Calculated properties

PaMo$_{3}$O$_{10}$ [P6mm, hexagonal] | r2SCAN+U, by a search for non-collinear orders | net magnetic moment (non-collinear calculation): 3.00 μB per formula unit
SrTi$_{4}$V$_{3}$O$_{12}$ [C2/m, monoclinic] | r2SCAN+U, by a search for non-collinear orders | net magnetic moment (non-collinear calculation): 0.36 μB per formula unit
ScFeAsTe [P3m1, trigonal] | r2SCAN, by a search for non-collinear orders | net magnetic moment (non-collinear calculation): 0.00 μB per formula unit
Fe2WO6 [R3m] | r2SCAN+U, by a search for non-collinear orders | net magnetic moment (non-collinear calculation): 0.00 μB per formula unit